bare Si0.5Ge0.5(100) slab with surface dimers buckled in a p(2 × 2) pattern, surface Ge atom (bonded to Si and 2 Ge, and to Si of the adsorbate; 0.3 Å below the adsorbate-free surface's top heavy atom) beside reacted SiMe3Cl (split into C3H9Si (on Ge) and Cl (on Si)), coverage 0.82 per nm²
functional: HSE06 ΔSCF on r2SCAN+rVV10 geometries
remark: its lab check passed, but had no case like this; one random arrangement of the alloy; a 3p hole stands in for the 3d one; other products may be lower
core-level Ge 3d5/2 binding energy (from the vacuum level of the adsorbate-free surface, calibrated to one measured line): 33.90 eV
core-level Ge 3d5/2 binding-energy shift (relative to the substrate's own line): -0.04 eV

bare Ge(100), with buckled dimers (p(2×2)), surface Ge atom (bonded to 3 Ge, and to Ga of the adsorbate; 0.3 Å below the adsorbate-free surface's top heavy atom) beside reacted GaMe3 (split into C2H6Ga (on Ge) and CH3 (on Ge)), coverage 0.78 per nm²
functional: r2SCAN ΔSCF on r2SCAN+rVV10 geometries
remark: its lab check passed, but had no case like this; a 3p hole stands in for the 3d one; other products may be lower
core-level Ge 3d5/2 binding energy (from the vacuum level of the adsorbate-free surface, calibrated to one measured line): 33.66 eV
core-level Ge 3d5/2 binding-energy shift (relative to the substrate's own line): -0.14 eV
initial-state part of the Ge 3d5/2 shift (relative to the substrate's own line): -0.19 eV
final-state (screening) part of the Ge 3d5/2 shift (relative to the substrate's own line): 0.05 eV